DFT results

Task: estimate the DFT-r2SCAN result for RbLaO2 in R-3m.
Answer: self-trapping energy of the hole polaron 0.48 eV and depth of the hole polaron level 1.81 eV

Q: What does DFT-r2SCAN give for tetragonal lithium metaborate?
A: The self-trapping energy of the hole polaron is 0.89 eV and the depth of the hole polaron level is 2.55 eV.

Q: What does r2SCAN+rVV10 give for Sn3O4 in P21/c (remark: no self-trapped carrier was found)?
A: The self-trapping energy of the hole polaron is 0.00 eV.

Q: What does DFT-r2SCAN give for V2MgBaNa2O8 in P-3m1, trigonal?
A: The self-trapping energy of the hole polaron is 0.59 eV and the depth of the hole polaron level is 1.98 eV.

Q: What does r2SCAN+rVV10 give for arsenic(III) oxide in Pna21, orthorhombic?
A: The self-trapping energy of the hole polaron is 0.14 eV and the depth of the hole polaron level is 1.05 eV.

Task: estimate the DFT-r2SCAN result for rubidium hexafluorobismuthate in R-3, rhombohedral.
Answer: self-trapping energy of the hole polaron 1.49 eV and depth of the hole polaron level 3.97 eV

Task: estimate the DFT-r2SCAN result for AlSc3O6 in R-3, rhombohedral.
Answer: self-trapping energy of the hole polaron 0.47 eV and depth of the hole polaron level 1.54 eV

Task: estimate the r2SCAN+rVV10 result for ScCs3ICl5 in C2/c, monoclinic.
Answer: self-trapping energy of the hole polaron 0.97 eV and depth of the hole polaron level 2.14 eV

Task: estimate the r2SCAN+rVV10 result for AlHF2 in P-1.
Answer: self-trapping energy of the hole polaron 1.27 eV and depth of the hole polaron level 3.97 eV

Q: What does DFT-r2SCAN give for YLF (yttrium lithium fluoride)?
A: The self-trapping energy of the hole polaron is 1.87 eV and the depth of the hole polaron level is 5.27 eV.

Q: What does r2SCAN+rVV10 give for MgSb2F12 in R-3?
A: The self-trapping energy of the hole polaron is 1.45 eV and the depth of the hole polaron level is 3.47 eV.

Task: estimate the r2SCAN+rVV10 result for TlLiSO4 in P63, hexagonal.
Answer: self-trapping energy of the hole polaron 1.19 eV and depth of the hole polaron level 2.89 eV

Q: What does DFT-r2SCAN give for perovskite potassium magnesium fluoride in Pm-3m, cubic?
A: The self-trapping energy of the hole polaron is 1.34 eV and the depth of the hole polaron level is 4.11 eV.

Task: estimate the DFT-r2SCAN result for Hg2CaSrO4 in R-3m, rhombohedral.
Answer: self-trapping energy of the hole polaron 0.15 eV and depth of the hole polaron level 0.67 eV

Q: What does DFT-r2SCAN give for BiBaO2Cl in Cmcm, orthorhombic?
A: The self-trapping energy of the hole polaron is 0.35 eV and the depth of the hole polaron level is 1.90 eV.

Q: What does DFT-r2SCAN give for Hf4Ca5Sr3O16 in C2, monoclinic?
A: The self-trapping energy of the hole polaron is 0.62 eV and the depth of the hole polaron level is 1.87 eV.

Task: estimate the DFT-r2SCAN result for cesium hexafluoronickelate(IV) in Fm-3m, cubic.
Answer: self-trapping energy of the hole polaron 0.71 eV and depth of the hole polaron level 1.60 eV

Q: What does DFT-r2SCAN give for alluaudite-type Na3In2P3O12?
A: The self-trapping energy of the hole polaron is 1.22 eV and the depth of the hole polaron level is 2.92 eV.

Task: estimate the r2SCAN+rVV10 result for CsLiCl2 in P4/nmm.
Answer: self-trapping energy of the hole polaron 1.19 eV and depth of the hole polaron level 3.21 eV

Task: estimate the DFT-r2SCAN result for NaYO2 in R-3m.
Answer: self-trapping energy of the hole polaron 0.56 eV and depth of the hole polaron level 1.60 eV

Q: What does r2SCAN+rVV10 give for magnesium hydroxybromide in Pnma, orthorhombic?
A: The self-trapping energy of the hole polaron is 0.47 eV and the depth of the hole polaron level is 1.71 eV.

Task: estimate the r2SCAN+rVV10 result for RbKI2 in Fm-3m.
Answer: self-trapping energy of the hole polaron 0.47 eV, depth of the hole polaron level 1.89 eV and energy barrier for small-polaron hopping of holes 0.08 eV

Q: What does DFT-r2SCAN give for SiPoO4 in I41/amd, tetragonal?
A: The self-trapping energy of the hole polaron is 0.34 eV and the depth of the hole polaron level is 1.96 eV.

Task: estimate the r2SCAN+rVV10 result for magnesium iodate in P21, monoclinic.
Answer: self-trapping energy of the hole polaron 0.48 eV and depth of the hole polaron level 1.22 eV